DFT results

Formula, System, Method, Work function [eV]
GaSb, freestanding sheet, DFT-r2SCAN, 4.52
HfTiZr2Te8, sheet, DFT-PBEsol, 4.95
TiSnSe4, "sheet, -0.75% biaxial strain in its plane", DFT-PBEsol, 5.75
NbTe2, freestanding sheet, DFT-PBEsol, 4.70
WSe2, "freestanding sheet, -1.2% biaxial strain in its plane", DFT-PBE, 4.90
MoReS4, "sheet, +0.5% uniaxial strain along a shortest lattice vector", DFT-PBEsol, 4.50
SnMoS4, freestanding sheet, DFT-PBE, 5.76
WNbS4, freestanding sheet, DFT-PBE, 5.91